Simulation summary

At the SevenNet-0 (machine-learned potential) level, substitutional W on the Ti site (W(Ti)) (8-fold site) in Ti₅Sb₃ [P6₃/mcm, hexagonal] (substituted fraction x = 1/20) shows a substitution energy E_sub of 1.85 eV.
At the r2SCAN+rVV10 level, a neutral Si-on-Cu antisite (Si(Cu)) in CuNi₃Ca₂Si₂ [P3m1, trigonal] (simulation box of 32 atoms) shows a DOS near EF (about ±0.4 eV) of 0.459 states/eV per atom.
According to DFT-PBEsol, As substituting for Sb (site 4 of 4) in Ga2AlPSb2 [P1] (1 in 12) has a lattice parameter along the a axis of 4.153 Å, a b of 8.304 Å, a lattice parameter c of 9.279 Å, an average distance from the dopant site to its 4 nearest neighbors of 2.468 Å and a volume change per atom of -1.287 %.
According to BEEF-vdW, a neutral missing Te atom (V(Te)) (site 6 of 7) in Zn₈STe₇ [R3m, rhombohedral] (simulation box of 48 atoms) (remark: doubtful: the cells may differ in a second way, such as a distortion that only some of them made, so their differences needn't come from the stated change) has a calculated largest gap near EF of 0.764 eV and a calculated E_LUMO − E_HOMO of 0.764 eV.
At the PET-OMAD-S (machine-learned potential) level, Pd₂Mg [Pnma, orthorhombic] shows a V/N of 15.1 Å^3/atom.
According to DFT-r2SCAN, substitutional Te on the Br site (Te(Br)) in Bi₂ScS₄Br [C2/m, monoclinic] (substituted fraction x = 1/6) has a net magnetic moment of the simulation cell (spin only) of 1 μB and a maximum site-projected spin moment of 0.684 μB.
According to DFT-PBEsol, a neutral Co-on-Ni antisite (next to 4 Co and 8 Fe) in Fe6Co3PtNi2 [Imm2] (36-atom cell) has a DOS near EF (about ±0.4 eV) of 1.194 states/eV per atom, a spin polarization ratio near the Fermi energy of -24.40 %, a net magnetic moment of the simulation cell (spin only) of 65.22 μB and a maximum site-projected spin moment of 2.606 μB.
At the DFT-PBEsol level, NaPrO2 [I41/amd] shows a lattice parameter along the a axis of 4.706 Å, a lattice parameter c of 10.72 Å, a density of 5.480 g/cm3, a mean NN distance of 2.362 Å and a closest atom–atom distance of 2.357 Å. Measurements on it find a = 4.763, c = 10.966 Å (tetragonal α-LiFeO2 structure).
At the DFT (LDA) level, Y₂BaO₂ [I4/mmm, tetragonal] shows a V/N of 26.3 Å^3/atom.
At the HSEsol level, the (001) surface of LaRh4Sn6 [I-42m] (14.4 Å film) (remark: doubtful: it includes the strain energy of another functional's geometry) shows a γ_surf of 1.31 J m-2.
According to DFT-PBEsol, W₅NbTa₄ [P4/mmm, tetragonal] has a second-order elastic constant C33 of 386.6 GPa, a second-order elastic constant C44 of 73.84 GPa, a Poisson's ratio νH in the Hill approximation of 0.360, a polycrystalline longitudinal sound velocity of 4.596 km/s, a S-wave velocity of the polycrystalline material of 2.151 km/s and a θD from the mean sound velocity of 283.3 K.
According to BEEF-vdW, Zr₈C₄N [R3̄m, rhombohedral] (remark: doubtful: the average over energy may be far from the value at the Fermi level itself, and can even change the other way) has a DOS near EF (about ±0.4 eV) of 0.403 states/eV per atom.
At the DFT-PBEsol level, a neutral Ta vacancy in TaNb4Ga3 [C2/c] (32-atom cell) shows a DOS near EF (about ±0.4 eV) of 0.699 states/eV per atom.
According to SG4, the (100) surface of Sc₂Ca₂Sb₂P [I4/mmm, tetragonal] (12.1 Å thick) has a calculated band-gap energy of 0.00 eV.
At the DFT-r2SCAN level, a neutral Zn-on-Cd antisite (Zn(Cd)) in Zn₃CdTe₄ [P4̄m2, tetragonal] (simulation box of 32 atoms) shows a calculated largest gap near EF of 1.527 eV and a calculated E_LUMO − E_HOMO of 1.527 eV.
According to DFT-PBEsol, BiEu₂Sb₂ [Immm, orthorhombic] has a DOS near EF (about ±0.4 eV) of 2.818 states/eV per atom, a spin polarization ratio near the Fermi energy of 87.40 % and a maximum site-projected spin moment of 6.523 μB.